First-principles data

1. TiAlN2 (I41/amd), P trapped at a vacancy of Al, P next to 3 N, one Ti atom moved from its own site to a site of Al: r2SCAN meta-GGA (remark: rough, from a coarse k-mesh) relaxation volume 5.0 Å³
2. (001)-oriented monoclinic HfO2 after surface hydroxylation (7.6 × 10¹⁴ OH/cm² in bridging sites), Hf atom (in C11H24HfN3; bonded to 3 N and 5 C, and to O of the surface) of reacted HfCp(NMe2)3 (turned into C11H24HfN3 (with H from the slab, on Hf and O)), adsorbate coverage of 0.95 per nm²: PBEsol ΔSCF on r2SCAN+rVV10 geometries (remark: its lab check passed, but had no case like this; its calibration, in a metal, may not carry over; other products may be lower; less sure for a transition metal in a compound) core-level Hf 4f7/2 binding energy (from the vacuum level of the adsorbate-free surface, calibrated to one measured line) 21.42 eV
3. hydrogen-terminated Si0.5Ge0.5(100) (2×1 reconstruction, one hydrogen atom at each end of every dimer), gain peak (mostly the symmetric C-H stretch of CH2 bonded to C and N) in the infrared difference spectrum (after less before, reacting groups only, field normal to the surface, 20 cm-1 line width) of the step Si-H* + Hf(NEtMe)4 → Si-Hf(NEtMe)3* + HNEtMe, 1.2 nm² surface cell: r2SCAN+rVV10 (remark: one random arrangement of the alloy; the product may have lower forms) harmonic wavenumber 2908 cm-1
4. AlN(0001) slab with a mixed top termination of 75% Al–OH and 25% Al–H2O, N atom (in NH4, which has no bond to the surface; bonded to 4 H; donating 3 H bonds to O) of reacted NH3 (turned into NH4 (with H from the slab, with no bond to the surface)), adsorbate coverage of 1.00 per nm²: PBEsol ΔSCF on r2SCAN+rVV10 geometries (remark: its lab check passed, but had no case like this; the slab has an unscreened polarization field; the surface is metastable, as it has a lower form; the slab's own field lowers the top's lines by roughly 0.55 eV against the substrate's; other products may be lower) core-level N 1s binding energy (from the vacuum level of the adsorbate-free surface, calibrated to one measured line) 405.85 eV, core-level N 1s binding-energy shift (relative to the substrate's own line) 3.95 eV
5. Ti substituting for Ni at the coincidence interface of Si-terminated NiSi2(111) with O-terminated α-quartz SiO2(0001), area per solute 0.88 nm², supercell with 7:4 surface cells, rotation angle 19.1°, in-plane strains in SiO2 of 2.4% and 2.4%: RPBE (remark: the same calculation in r2SCAN missed its lab check; an idealized interface, with no sites tried inside the SiO2; the partner has distorted; the two sides sheared, so it depends on the coverage; the conductor would break within itself first; the bare oxygen-rich face may have a lower form) Rice-Wang change in the work of separation per solute atom (negative if embrittling) (solute on the NiSi2 fracture surface) -1.09 eV
6. clean InP(111)A-2×2, neutral Sb atom on P's site, 1.80 nm² cell: r2SCAN+rVV10 Bader charge of the Sb atom (in the second atomic layer (a fourfold site)) -0.60 e, Bader charge of the Sb atom (in the second atomic layer (a threefold site)) -0.25 e, Bader charge of the Sb atom (in the fourth atomic layer) -0.63 e, Bader charge of the Sb atom (in the sixth atomic layer) -0.59 e
7. 4H-SiC (P63mc), As on Si's site next to a vacancy of Si, 4H polytype, charge -3, on the Si site with 4 C at 1.88 to 1.89 Å and the Si site with 4 C at 1.89 to 1.90 Å, atom: As with 4 C at 1.82 to 1.96 Å, part of the defect: r2SCAN ΔSCF (remark: such values missed their lab check) core-level As 3d binding-energy shift (relative to As on Si's site at charge +1) -1.96 eV, initial-state part of the As 3d shift (relative to As on Si's site at charge +1) -1.90 eV, final-state (screening) part of the As 3d shift (relative to As on Si's site at charge +1) -0.06 eV
8. bare MgO(100), C atom (bonded to H, O and 2 C) of intact adsorbed AlMe2(OiPr), coverage 0.71 per nm²: r2SCAN ΔSCF on r2SCAN+rVV10 geometries (remark: not checked against measurements) core-level C 1s binding-energy shift (relative to C bonded to H, O and 2 C in gaseous AlMe2(OiPr)) -0.92 eV, initial-state part of the C 1s shift (relative to C bonded to H, O and 2 C in gaseous AlMe2(OiPr)) -0.10 eV, final-state (screening) part of the C 1s shift (relative to C bonded to H, O and 2 C in gaseous AlMe2(OiPr)) -0.82 eV